Simulation summary

| Formula | Case | Method | Remark | Result |
|---|---|---|---|---|
| substrate-free HfO2 film 3 cation layers thick, cut parallel to the (101) plane of the tetragonal P42/nmc crystal | indexed with a = 3.6 Å, b = 3.6 Å, c = 5.2 Å, slab cell relaxed in plane, per-area values normalized to the as-cut area, no adsorbates | HSE06 on r²SCAN+rVV10 geometries | not checked against measurements; the film left that phase as it relaxed, and what it became depends on the search | surface excess energy per unit area relative to the parent crystal, averaged over both sides 0.927 J/m²; energy with respect to the bulk monoclinic (P21/c) phase 585.9 meV per cation; abs. face-to-face vacuum-level offset 0.00 eV |
| substrate-free ZrO2 film 6 cation layers thick, cut parallel to the (100) plane of the tetragonal P42/nmc crystal | indexing cell: 3.6 × 3.6 × 5.2 Å, adsorbates: none | PBEsol on r²SCAN+rVV10 geometries | not checked against measurements; the film left that phase as it relaxed, and what it became depends on the search | surface excess energy per unit area relative to the parent crystal, averaged over both sides 1.153 J/m²; energy with respect to the bulk monoclinic (P21/c) phase 527.3 meV per cation; abs. face-to-face vacuum-level offset 0.00 eV |
| isolated slab with 8 metal-atom layers built from bulk ferroelectric Pca21 Hf0.5Zr0.5O2 in the (011) orientation | polar axis: c, cation order: alternating Hf/Zr planes, cell: 1×2 (75 Å²), adsorbates per cell: 3 OH⁻ (positive face) and 3 H⁺ (negative face) | PBEsol on r²SCAN+rVV10 geometries | not checked against measurements; includes the effect of the field from its faces' net charge; it may have no barrier to the lower form; only metastable | surface excess energy per unit area relative to the parent crystal and gaseous H2O at 0 K, averaged over both sides 0.933 J/m²; excess energy over the bulk monoclinic (P21/c) polymorph and free H2O molecules at 0 K 328.0 meV per cation |